DFT results

Task: estimate the HSE06 result for an interstitial Mo atom in Al7BN8 (Cm, no. 8) (ordered phase of the alloy) (remark: a lower state may be missing; this method missed its lab check on levels).
Answer: zero phonon line (electron capture at charge +1) 2.76 eV, relaxation energy (electron capture at charge +1) 0.78 eV, mean phonon energy (electron capture at charge +1) 106 meV, lower bound on the Huang Rhys factor (electron capture at charge +1) 7.3, classical barrier to nonradiative capture (electron capture at charge +1) 1.27 eV and emission peak if radiative (electron capture at charge +1) 1.99 eV

Task: estimate the r2SCAN result for silicon (P6_3/mmc, no. 194) (hexagonal-diamond structure, in shear on (0001) along [2-1-10], other stresses relaxed).
Answer: stiffness of the softest long-wavelength acoustic wave (at 24.5% shear strain) 4.6 GPa